Simulation summary

* CsCl-type LaHg (space group Pm-3m), neutral vacant mercury site, 32-site supercell, μ_Hg at the Hg-rich limit: r2SCAN+rVV10 (remark: doubtful: it includes the strain energy of another functional's geometry) defect formation energy 1.7 eV
* BeZnO2 (space group P3m1), (11-20) surface, 5.9 Å film: optB86b-vdW electron affinity χ 3.8 eV
* monoclinic CdMnTe2 (space group Cm), neutral tellurium self-interstitial, 32-atom supercell, elemental reference states: DFT (LDA) (remark: doubtful: it includes the strain energy of another functional's geometry) defect formation energy 0.7 eV
* SbAs (space group R3m), (11-20) surface, 8.1 Å film: AM05 ionization potential (IP) 4.4 eV
* TaS2, sheet: DFT-PBEsol (remark: doubtful) D(E) averaged from about 0.4 eV below to about 0.4 eV above E_F 0.598 states/eV per atom
* trigonal VS2 (space group P-3m1), sheet, 2-layer slab: LDA (VWN) D(E) averaged from about 0.2 eV below to about 0.2 eV above E_F 0.686 states/eV per atom
* orthorhombic ordered Zr0.25Ti0.75Si2 (space group Amm2), arsenic replacing silicon (next to 2 Si, 4 Ti and 2 Zr), 1/24 substitution: DFT-r2SCAN substitutional energy 0.3 eV
* NaAgSc2TeSe3 (space group Pmmm): DFT-r2SCAN crystallographic density D_x 5.343 g/cm3, average nearest-neighbour interatomic distance 2.809 Å, unit-cell edge length a 5.617 Å, b-axis lattice constant 5.681 Å, cell parameter along the c axis 5.700 Å, mean bond length at the Te site for 6-fold coordination 2.833 Å
* NiCu5, (010) film, roughly 11 Å in thickness, outermost Cu sites occupied by Fe: WC net spin moment 1.0 μ_B/atom
* rhombohedral GaSbP6 (space group R3m), (11-20)-oriented surface, 18.2 Å slab: DFT-PBEsol D(E) averaged from about 0.2 eV below to about 0.2 eV above E_F 0.210 states/eV per atom
* rhombohedral ordered Sc0.5Al0.5N (space group R-3m), (10-10)-oriented surface, 5.3 Å slab: MS2 calculated energy band gap 0.5 eV
* monoclinic ordered Sn0.1Ge0.7Si0.2 (space group Cm), neutral antisite germanium on the silicon sublattice (next to 3 Ge and 1 Sn), 40-atom supercell, elemental reference states: DFT-r2SCAN defect formation energy -0.1 eV